low-cristobalite SiO2 (101) facet terminated by single silanols at 4.9/nm², surface O atom (bonded to H and Si, and to Ru of the adsorbate; donating an H bond to O; 0.1 Å below the adsorbate-free surface's top heavy atom) beside the adsorbed product of the step O-H* + Ru(EtCp)(dmpd) → O-Ru(dmpd)* + EtCpH (dmpd = 2,4-dimethylpentadienyl), surface concentration Γ = 0.61 nm⁻² / r²SCAN ΔSCF on r²SCAN+rVV10 geometries (remark: its lab check passed, but had no case like this; the product may have lower forms) / O 1s core-electron binding energy (CEBE) from the adsorbate-free substrate's vacuum level on a scale anchored to one measured line: 538.95 eV / O 1s binding energy shift relative to the substrate peak: 0.98 eV / initial-state O 1s chemical shift referenced to the substrate signal: 0.93 eV / final-state contribution to the O 1s core-level shift relative to the substrate peak: 0.05 eV
6-cation-layer brookite TiO2(100) slab in vacuum, indexing cell 9.2 Å × 5.4 Å × 5.1 Å, HCl uptake of 1 per 28 Å² per side / one-shot HSE06 on r²SCAN+rVV10 orbitals and geometries (remark: not checked against measurements; these methods wrongly put other TiO2 phases below rutile) / energy relative to bulk rutile (P42/mnm) and isolated HCl at 0 K: 62.4 meV per cation / E_rel of the parent bulk (ref. bulk rutile, P42/mnm): -42.7 meV per cation